When Cu5Ir (R32) is calculated with r2SCAN, the formation energy is 0.07 eV/atom.